PBEsol gives a neutral missing niobium atom (V_Nb) in NbSrO3 in R-3c (periodic cell with 40 atoms) (remark: doubtful) a density of states within about 0.4 eV of the Fermi energy of 0.139 states/eV per atom.